First-principles data

InScN2 (P-4m2), +0.5% biaxial strain in the (001) plane by PBE0 → calculated E_g (direct) 3.696 eV